Simulation summary

Lu2Co3Ga9 (space group Cmcm); DFT (r2SCAN); Fermi velocity: 3.98 10⁵ m/s
Pr<sub>3</sub>Os (space group Pnma); DFT (r2SCAN); Fermi velocity: 2.21 10⁵ m/s